Calculated properties

formula & symmetry & system & theory & remark & result \\
\hline
LiYTi$_2$O$_6$ & R3 & -0.5% uniaxial strain along [11-20] & PET-MAD-S 1.6 (machine-learned potential) & - & strain energy 0.107 meV atom⁻¹; uniaxial stress σ (positive in tension) -0.796 GPa \\
InTe$_2$ & P$\bar{3}$m1 & +0.5% biaxial strain in the (10-10) plane & MACE-MPA-0 (machine-learned potential) & doubtful: this method may have relaxed the cell to another structure than the given one & strain energy -2.259 meV atom⁻¹; ⟨σ$_∥$⟩ (tension positive) -0.341 GPa \\